compound, symmetry, functional, remark, net magnetization [μB per atom]
orthorhombic ordered Na₁.₅Li₀.₅O, Ibam, DFT (r2SCAN), -, 0.00
MoSBr, F-43m, DFT (PBE), -, 0.00
orthorhombic NaLaOs₄P₄, Cmmm, r2SCAN+rVV10, -, 0.00
tetragonal BaZn₂As₂, P4/mmm, r2SCAN+rVV10, -, 0.00
monoclinic Na₃CuMn₂Te₄, Cm, DFT (r2SCAN), -, 0.00
monoclinic LiTi₂Pt₃As₃, Cm, DFT (r2SCAN), -, 0.00
tetragonal MnAuAl, I4mm, DFT (r2SCAN), -, 1.21
orthorhombic K₄Li₂Hg₂S₅, Imm2, r2SCAN+rVV10, -, 0.00
orthorhombic Ca₂PtSi, Amm2, DFT (PBE), -, 0.00
orthorhombic Ta₂WCP, Cmcm, DFT (r2SCAN), -, 0.00
hexagonal GdHg₂, P6/mmm, r2SCAN+rVV10, the magnetic order is undecided, 2.52
cubic LiFePd₆, Fm-3m, DFT (PBE), -, 0.54
(SBr3)(SO3Cl), P3, r2SCAN+D4, -, 0.00
(C6O2Cl4)(Cl2), P21/c, r2SCAN+D4, -, 0.00
monoclinic Cd₃MnTe₂Se₂, C2, DFT (r2SCAN), -, 0.00
Li2InAlSn2, P-4m2, DFT (r2SCAN), -, 0.00
hexagonal ZnCN₂, P6₃/mmc, r2SCAN+D4, -, 0.00
spinel Hf₃N₄, -, DFT (PBE), -, 0.00
tetragonal LiZnPS₄, I4₁, DFT (r2SCAN), -, 0.00
orthorhombic MgNi₂Bi₄, Cmcm, r2SCAN+rVV10, -, 0.00
rhombohedral LaAlF₆, R-3m, DFT (r2SCAN), -, 0.00
hexagonal LiSrH₃, P6₃/mmc, DFT (r2SCAN), -, 0.00
monoclinic VAs₂, C2/m, DFT (r2SCAN), -, 0.00
hexagonal Sc₃Be₃Si₂B, P-62m, DFT (PBE), -, 0.00